First-principles data

crystal, symmetry, theory, result
Ti4Ni4Si7, I4/mmm, r2SCAN, volume 12.8 Å³ per atom
Ba2Cu(AsO4)2, P-1, r2SCAN, elastic constant (C11) 103 GPa; elastic constant (C12) 35.3 GPa; elastic constant (C13) 49.3 GPa; elastic constant (C22) 105 GPa; elastic constant (C23) 43.2 GPa; elastic constant (C33) 91.2 GPa
Cs2CrPu2S6, C2/m, r2SCAN+rVV10, formation energy -1.64 eV per atom
La₂Rh₃Al₉, "Cmcm, #63", r2SCAN, nearest neighbours (Rh–Al) 2.61 Å; nearest neighbours (La–Al) 3.11 Å